DFT-LDA predicts that Ge2C3 [R3m] (at 6 GPa) has a D(E) averaged from about 0.2 eV below to about 0.2 eV above E_F of 0.154 states/eV per atom.
GGA-PBE gives Nb4VN5 [C2/m] (remark: not the ground state) a D(E) averaged from about 0.2 eV below to about 0.2 eV above E_F of 0.516 states/eV per atom, a degree of spin polarisation around E_F of 5.26 % and a maximum site-projected spin moment of 0.268 μB.